Simulation summary

Crystal, System, Method, Remark, Result
the gas-phase ligand exchange TiHCl3 + BH3 → TiH2Cl2 + BH2Cl, -, PW6B95-D3(BJ)//ωB97X-D3(BJ), not checked against measurements, enthalpy of reaction at 298 K 96.0 kJ/mol
gas-phase conversion of GeH₄ to GeH₃SiCl₃ via silylation by SiHCl₃ with release of H₂, -, ωB97M-V//ωB97X-D3(BJ), not checked against measurements, enthalpy of reaction at 298 K -0.1 kJ/mol; Gibbs free energy change for the reaction at 100 °C and 1 bar 6.8 kJ/mol; Gibbs free energy change for the reaction at 200 °C and 1 bar 8.6 kJ/mol; Gibbs free energy change for the reaction at 300 °C and 1 bar 10.1 kJ/mol; Gibbs free energy change for the reaction at 400 °C and 1 bar 11.4 kJ/mol
formation of Ir(CO)₄ and HCl from IrH(CO)₄ and a free Cl atom via gas-phase abstraction, -, PBE0-D3(BJ)//ωB97X-D3(BJ), the same calculation in ωB97M-V missed its lab check on transition metals' reaction enthalpies; strong spin-orbit coupling is left out, enthalpy of reaction at 298 K -131.6 kJ/mol
the gas-phase protolysis MoH2(EtCp)2 + N2H4 → MoH2(NH2NH)(EtCp) + EtCpH, EtCpH: 1-ethylcyclopentadiene, PBE0-D3(BJ)//ωB97X-D3(BJ), the same calculation in ωB97M-V missed its lab check on transition metals' reaction enthalpies, enthalpy of reaction at 298 K 148.2 kJ/mol
the gas-phase abstraction Cu(acac)2 + O → Cu(CH3C(O)CHC(CH2)O)(acac) + OH, acac: acetylacetonate, PBE0-D3(BJ)//ωB97X-D3(BJ), the same calculation in ωB97M-V missed its lab check on transition metals' reaction enthalpies, enthalpy of reaction at 298 K -42.5 kJ/mol
exchange reaction NbHF₄(g) + BH₃(g) → NbH₂F₃(g) + BH₂F(g), -, CCSD(T)//ωB97X-D3(BJ), not checked against measurements, enthalpy of reaction at 298 K 25.7 kJ/mol
gas-phase abstraction Ni(Me-amd)2 + CH3 → Ni(CH3NC(CH2)NCH3)(Me-amd) + CH4, "Me-amd: N,N'-dimethylacetamidinate", PBE0-D3(BJ)//ωB97X-D3(BJ), the same calculation in ωB97M-V missed its lab check on transition metals' reaction enthalpies, enthalpy of reaction at 298 K -39.5 kJ/mol
formation of Ta(CH₂)(CH₃)₂Cl₂ and HBr from Ta(CH₃)₃Cl₂ and a free Br atom via gas-phase abstraction, -, r²SCAN-D4//ωB97X-D3(BJ), the same calculation in ωB97M-V missed its lab check on transition metals' reaction enthalpies, enthalpy of reaction at 298 K 22.2 kJ/mol
gas-phase conversion of RhCl₃ to Rh(SiHCl₂)Cl₂ via silylation by SiH₂Cl₂ with release of HCl, -, r²SCAN-D4//ωB97X-D3(BJ), not checked against measurements; a ground state's spin is unsure, enthalpy of reaction at 298 K -79.7 kJ/mol
gas-phase reaction of Rh(C₂H₄)₂(acac) with H₂S to give RhH(C₂H₄)₂(acac)(SH), acac: acetylacetonate, PBE0-D3(BJ)//ωB97X-D3(BJ), the same calculation in ωB97M-V missed its lab check on transition metals' reaction enthalpies, enthalpy of reaction at 298 K 15.3 kJ/mol
ligand-exchange reaction VCl₄ + Al(N(CH₃)₂)3 → V(N(CH₃)₂)Cl₃ + Al(N(CH₃)₂)2Cl in the gas phase, -, ωB97M-V//ωB97X-D3(BJ), not checked against measurements, enthalpy of reaction at 298 K -99.2 kJ/mol; Gibbs free energy change for the reaction at 100 °C and 1 bar -112.8 kJ/mol; Gibbs free energy change for the reaction at 200 °C and 1 bar -116.3 kJ/mol; Gibbs free energy change for the reaction at 300 °C and 1 bar -119.9 kJ/mol; Gibbs free energy change for the reaction at 400 °C and 1 bar -123.4 kJ/mol
gas-phase reaction MoO2(acac)2 + cyclo[NHSiH2NHSiH2] → MoO2(NHSiH2NHSiH2OC(CH3)(CHC(O)(CH3)))(acac), second reactant: a molecular model of a silazane ring of two Si; surface modeled: silicon nitride; acac: acetylacetonate, ωB97M-V//ωB97X-D3(BJ), not checked against measurements; a structure keeps a stray imaginary mode, enthalpy of reaction at 298 K -80.7 kJ/mol; Gibbs free energy change for the reaction at 100 °C and 1 bar -10.7 kJ/mol; Gibbs free energy change for the reaction at 200 °C and 1 bar 8.4 kJ/mol; Gibbs free energy change for the reaction at 300 °C and 1 bar 27.3 kJ/mol; Gibbs free energy change for the reaction at 400 °C and 1 bar 46.2 kJ/mol
gas-phase reaction SiI₃CH₃ + HI → SiI₄ + CH₄, -, CCSD(T)//ωB97X-D3(BJ), -, enthalpy of reaction at 298 K -57.6 kJ/mol
gas-phase reaction AlF₂I + HI → AlFI₂ + HF, -, ωB97M-V//ωB97X-D3(BJ), -, enthalpy of reaction at 298 K 38.1 kJ/mol; Gibbs free energy change for the reaction at 100 °C and 1 bar 39.7 kJ/mol; Gibbs free energy change for the reaction at 200 °C and 1 bar 40.4 kJ/mol; Gibbs free energy change for the reaction at 300 °C and 1 bar 41.0 kJ/mol; Gibbs free energy change for the reaction at 400 °C and 1 bar 41.7 kJ/mol
formation of Ti(GeH₂I)I₃ from TiI₄ and GeH₂ via gas-phase insertion, -, PBE0-D3(BJ)//ωB97X-D3(BJ), "the same calculation in ωB97M-V missed its lab check on transition metals' reaction enthalpies; a species has a lower, rearranged form", enthalpy of reaction at 298 K -127.5 kJ/mol
the gas-phase protolysis RhClI2 + HI → RhI3 + HCl, -, PW6B95-D3(BJ)//ωB97X-D3(BJ), the same calculation in ωB97M-V missed its lab check on transition metals' reaction enthalpies; a ground state's spin is unsure, enthalpy of reaction at 298 K -56.0 kJ/mol
the gas-phase abstraction Zn(C2H5)2 + Cl → Zn(CH3CH)(C2H5) + HCl, -, ωB97M-V//ωB97X-D3(BJ), -, enthalpy of reaction at 298 K -35.0 kJ/mol; Gibbs free energy change for the reaction at 100 °C and 1 bar -49.4 kJ/mol; Gibbs free energy change for the reaction at 200 °C and 1 bar -53.3 kJ/mol; Gibbs free energy change for the reaction at 300 °C and 1 bar -57.2 kJ/mol; Gibbs free energy change for the reaction at 400 °C and 1 bar -61.1 kJ/mol
gas-phase oxidative addition IrCp + NH3 → IrH(NH2)Cp, -, PW6B95-D3(BJ)//ωB97X-D3(BJ), the same calculation in ωB97M-V missed its lab check on transition metals' reaction enthalpies; strong spin-orbit coupling is left out, enthalpy of reaction at 298 K -292.4 kJ/mol
gas-phase protolysis PtH(CH3)2Cp + H2 → PtH2(CH3)Cp + CH4, -, PW6B95-D3(BJ)//ωB97X-D3(BJ), the same calculation in ωB97M-V missed its lab check on transition metals' reaction enthalpies, enthalpy of reaction at 298 K -78.4 kJ/mol
gas-phase ligand exchange MoO2(acac)2 + BCl3 → MoO2(acac)Cl + BCl2OC(CH3)(CHC(CH3)(O)), acac: acetylacetonate, ωB97M-V//ωB97X-D3(BJ), not checked against measurements, enthalpy of reaction at 298 K -80.8 kJ/mol; Gibbs free energy change for the reaction at 100 °C and 1 bar -87.0 kJ/mol; Gibbs free energy change for the reaction at 200 °C and 1 bar -88.7 kJ/mol; Gibbs free energy change for the reaction at 300 °C and 1 bar -90.3 kJ/mol; Gibbs free energy change for the reaction at 400 °C and 1 bar -91.9 kJ/mol
exchange reaction HfH₂F₂(g) + SiH₄(g) → HfH₃F(g) + SiH₃F(g), -, ωB97M-V//ωB97X-D3(BJ), not checked against measurements, enthalpy of reaction at 298 K 117.7 kJ/mol; Gibbs free energy change for the reaction at 100 °C and 1 bar 114.8 kJ/mol; Gibbs free energy change for the reaction at 200 °C and 1 bar 114.1 kJ/mol; Gibbs free energy change for the reaction at 300 °C and 1 bar 113.3 kJ/mol; Gibbs free energy change for the reaction at 400 °C and 1 bar 112.5 kJ/mol
gas-phase ligand exchange Mo((CH3)3CN)2(N(CH3)2)2 + Al(CH3)3 → Mo((CH3)3CN)2(N(CH3)2)(CH3) + Al(N(CH3)2)(CH3)2, -, PBE0-D3(BJ)//ωB97X-D3(BJ), not checked against measurements, enthalpy of reaction at 298 K -20.6 kJ/mol
gas-phase ligand exchange MoCp2Cl2 + SiH3N(CH3)2 → Mo(N(CH3)2)Cp2Cl + SiH3Cl, -, PBE0-D3(BJ)//ωB97X-D3(BJ), not checked against measurements, enthalpy of reaction at 298 K 52.4 kJ/mol
gas-phase abstraction Sc(acac)3 + CH3 → Sc(CH3C(O)CHC(CH2)O)(acac)2 + CH4, acac: acetylacetonate, PW6B95-D3(BJ)//ωB97X-D3(BJ), the same calculation in ωB97M-V missed its lab check on transition metals' reaction enthalpies, enthalpy of reaction at 298 K -53.3 kJ/mol
gas-phase abstraction MoHCp(CO)3 + NH2 → MoCp(CO)3 + NH3, -, PW6B95-D3(BJ)//ωB97X-D3(BJ), the same calculation in ωB97M-V missed its lab check on transition metals' reaction enthalpies, enthalpy of reaction at 298 K -162.9 kJ/mol
gas-phase reaction SiH₂ClOCH₃ + CH₃OH → SiH₂(OCH₃)₂ + HCl, -, r²SCAN-D4//ωB97X-D3(BJ), -, enthalpy of reaction at 298 K -7.0 kJ/mol
vapor-phase conversion of MoCl₄ into MoH(SiCl₃)Cl₄ via SiHCl₃ oxidative addition, -, PW6B95-D3(BJ)//ωB97X-D3(BJ), the same calculation in ωB97M-V missed its lab check on transition metals' reaction enthalpies, enthalpy of reaction at 298 K 126.6 kJ/mol
gas-phase ligand exchange TiCpCl3 + AlH3 → TiHCl3 + AlH2Cp, -, r²SCAN-D4//ωB97X-D3(BJ), not checked against measurements, enthalpy of reaction at 298 K 107.1 kJ/mol
gas-phase reaction Hf(MeCp)2(CH3)2 + cyclo[NHSiH2NHSiH2] → Hf(NHSiH2NHSiH2CH3)(MeCp)2(CH3), second reactant: a molecular model of a silazane ring of two Si; surface modeled: silicon nitride, r²SCAN-D4//ωB97X-D3(BJ), not checked against measurements; a structure keeps a stray imaginary mode, enthalpy of reaction at 298 K -155.2 kJ/mol
gas-phase reaction ScH₂Br + H₂ → ScH₃ + HBr, -, PBE0-D3(BJ)//ωB97X-D3(BJ), the same calculation in ωB97M-V missed its lab check on transition metals' reaction enthalpies, enthalpy of reaction at 298 K 220.4 kJ/mol
gas-phase reaction CuCl → Cu + Cl, -, CCSD(T)//PBE0-D3(BJ), the program warned about an electronic state, reaction enthalpy at 298 K 363.9 kJ/mol
the gas-phase protolysis Pt(CH3)2CpCl + HCl → Pt(CH3)CpCl2 + CH4, -, r²SCAN-D4//ωB97X-D3(BJ), the same calculation in ωB97M-V missed its lab check on transition metals' reaction enthalpies, enthalpy of reaction at 298 K -51.9 kJ/mol